Computed values

crystal, symmetry, case, functional, result
intermetallic SrMgPd2(10-10) surface, "R-3m, rhombohedral", thickness t = 7.8 Å, r2SCAN meta-GGA, average nearest-neighbor distance 2.713 Å; height difference between the highest and lowest nuclei in the film 6.476 Å; smallest interatomic separation 2.553 Å
tetragonal cerium dicarbide(110) surface, -, thickness t = 13.1 Å, r2SCAN meta-GGA, average nearest-neighbor distance 1.703 Å; height difference between the highest and lowest nuclei in the film 10.75 Å; smallest interatomic separation 1.292 Å
intermetallic Sc5RuPd4(110) surface, "P4/mmm, tetragonal", thickness t = 6.9 Å, r2SCAN meta-GGA, average nearest-neighbor distance 2.736 Å; height difference between the highest and lowest nuclei in the film 4.642 Å; smallest interatomic separation 2.620 Å
ScNiGe (scandium nickel germanide), "Pnma, orthorhombic", "(010) facet, thickness t = 8.1 Å", r2SCAN meta-GGA, average nearest-neighbor distance 2.469 Å; height difference between the highest and lowest nuclei in the film 6.607 Å; smallest interatomic separation 2.349 Å
FePd8, I4/mmm, "(100) surface, 8.2 Å film", r2SCAN meta-GGA, average nearest-neighbor distance 2.671 Å; height difference between the highest and lowest nuclei in the film 6.734 Å; smallest interatomic separation 2.625 Å
intermetallic Hf4Ru3Ir(100) surface, "I4/mmm, tetragonal", thickness t = 11.4 Å, r2SCAN meta-GGA, average nearest-neighbor distance 2.730 Å; height difference between the highest and lowest nuclei in the film 9.269 Å; smallest interatomic separation 2.626 Å
intermetallic YCuBi2(100) surface, "P4/nmm, tetragonal", thickness t = 9.0 Å, r2SCAN meta-GGA, average nearest-neighbor distance 2.827 Å; height difference between the highest and lowest nuclei in the film 7.584 Å; smallest interatomic separation 2.643 Å
SnPb4S4Se(010) surface, "Imm2, orthorhombic", thickness t = 8.9 Å, HSE06 hybrid DFT, average nearest-neighbor distance 2.811 Å; height difference between the highest and lowest nuclei in the film 6.035 Å; smallest interatomic separation 2.705 Å
TaSn3S8, C2/m, "sheet, 1 layer", r2SCAN+D3(BJ), average nearest-neighbor distance 2.515 Å; thickness d from the bottommost to the topmost atom 3.038 Å; unit-cell parameter a 3.578 Å; cell parameter along the b axis 12.83 Å
ZrNiSi, Imm2, "(100) surface, 7.8 Å film", r2SCAN meta-GGA, average nearest-neighbor distance 2.419 Å; height difference between the highest and lowest nuclei in the film 6.039 Å; smallest interatomic separation 2.251 Å
FrAgS, Cmcm, "(100) surface, 10.7 Å film", r2SCAN meta-GGA, average nearest-neighbor distance 2.780 Å; height difference between the highest and lowest nuclei in the film 7.248 Å; smallest interatomic separation 2.362 Å
ordered Cd0.5Hg0.5Te(110) surface, "I-42d, tetragonal", thickness t = 6.9 Å, HSE06 hybrid DFT, average nearest-neighbor distance 2.785 Å; height difference between the highest and lowest nuclei in the film 5.007 Å; smallest interatomic separation 2.765 Å
intermetallic BaSn3, -, "(0001)-cut slab, roughly 8 Å in thickness, outermost Sn sites occupied by Pb", DFT (PBEsol), average nearest-neighbor distance 3.256 Å; thickness d from the bottommost to the topmost atom 5.511 Å; distance from a substituent to the closest unsubstituted atom of the slab 3.300 Å
Cu2HfSe3, P21/m, "sheet, 1 layer", r2SCAN+D3(BJ), average nearest-neighbor distance 2.462 Å; thickness d from the bottommost to the topmost atom 3.445 Å; unit-cell parameter a 3.748 Å; cell parameter along the b axis 10.99 Å
intermetallic Mg2PdAu8(001) surface, "C2/m, monoclinic", thickness t = 18.6 Å, r2SCAN meta-GGA, average nearest-neighbor distance 2.802 Å; height difference between the highest and lowest nuclei in the film 17.75 Å; smallest interatomic separation 2.712 Å
Ni2SnSb (nickel tin antimonide), "P-6m2, hexagonal", "(11-20) facet, thickness t = 9.8 Å", r2SCAN meta-GGA, average nearest-neighbor distance 2.514 Å; height difference between the highest and lowest nuclei in the film 7.951 Å; smallest interatomic separation 2.479 Å
intermetallic SrCa2Au3(110) surface, "P4/mmm, tetragonal", thickness t = 12.9 Å, r2SCAN meta-GGA, average nearest-neighbor distance 3.050 Å; height difference between the highest and lowest nuclei in the film 10.84 Å; smallest interatomic separation 2.978 Å
SrMnRhGe2 (strontium manganese rhodium germanide), "I-4m2, tetragonal", "(100) facet, thickness t = 4.1 Å", DFT (PBEsol), average nearest-neighbor distance 2.580 Å; height difference between the highest and lowest nuclei in the film 3.087 Å; smallest interatomic separation 2.415 Å
Mn2NiO8 (manganese nickel oxide), "P-3, trigonal", "atomically thin sheet, 1L", r2SCAN+rVV10, average nearest-neighbor distance 1.627 Å; thickness d from the bottommost to the topmost atom 6.525 Å; unit-cell parameter a 4.867 Å
caesium calcium bromide(100) surface, "Cmcm, orthorhombic", thickness t = 4.3 Å, HSE06 hybrid DFT, average nearest-neighbor distance 2.936 Å; height difference between the highest and lowest nuclei in the film 3.734 Å; smallest interatomic separation 2.704 Å
Nb2O3, C2/c, "(001) surface, 9.2 Å film", r2SCAN meta-GGA, average nearest-neighbor distance 2.007 Å; height difference between the highest and lowest nuclei in the film 8.059 Å; smallest interatomic separation 1.871 Å
intermetallic SrPdZnSn2(100) surface, "P4/nmm, tetragonal", thickness t = 6.8 Å, r2SCAN meta-GGA, average nearest-neighbor distance 2.817 Å; height difference between the highest and lowest nuclei in the film 4.888 Å; smallest interatomic separation 2.647 Å
ordered Cd0.2Zn0.8S0.4Te0.6(11-20) surface, "R3m, rhombohedral", thickness t = 8.3 Å, HSE06 hybrid DFT, average nearest-neighbor distance 2.445 Å; height difference between the highest and lowest nuclei in the film 7.044 Å; smallest interatomic separation 2.270 Å
intermetallic Sc2NbZn(110) surface, "P4/mmm, tetragonal", thickness t = 6.5 Å, r2SCAN meta-GGA, average nearest-neighbor distance 2.781 Å; height difference between the highest and lowest nuclei in the film 4.556 Å; smallest interatomic separation 2.675 Å